DFT results

crystal & system & theory & remark & Al 2p core-electron binding energy (CEBE) from the Fermi level, with one-line calibration to experiment [eV] \\
\hline
a-Al₂O₃ between two Mo(110) contacts (6.2 extra O/nm²) & Al atom (bonded to 3 O at 1.72 to 1.77 Å and 1 C at 1.89 Å; bonded to the added C; 2.8 Å into the amorphous Al2O3 from the electrode's outer plane) at C on O's site (0.9 Å outside the electrode's outer plane) in a stack & LAK ΔSCF on r²SCAN geometries & atoms' shifts narrowly missed their lab check; one small model of the interface; the stack has a lower, rebuilt form; includes a wider rearrangement of the stack; atoms move off their sites; the oxide's binding energies are probably too high & 73.57 \\
amorphous HfO₂ layer between (001)-oriented Ti₃AlC electrodes & Al atom (bonded to 1 C at 2.17 Å, 5 Ti at 2.90 to 3.06 Å and 1 Hf at 3.33 Å; bonded to the added C; in the electrode's outer plane) at C on O's site (0.4 Å outside the electrode's outer plane) in a stack & PBEsol ΔSCF on r²SCAN geometries & atoms' shifts narrowly missed their lab check; one small model of the interface; includes a wider rearrangement of the stack; atoms move off their sites; the stack's own moments are left out & 72.94 \\